Simulation summary

Hf3MnO (space group Pm-3m, No. 221) was studied in AM05, where its net moment equals 0.49 μB per atom.
Within DFT (PBEsol), Co3Ni2 (space group C2/m) is found to have a net moment of 1.24 μB per atom. Experimentally, Co0.6Ni0.4 (alloy, Fm-3m) has a saturation moment per atom of 1.33 μB.
Within DFT-LDA, MnGaO3 (space group P63/mmc) is found to have a net moment of 0.80 μB per atom.
Within HISS, ordered SrPdMnSi0.5Ge1.5 (space group C2, No. 5) is found to have a net moment of 0.88 μB per atom.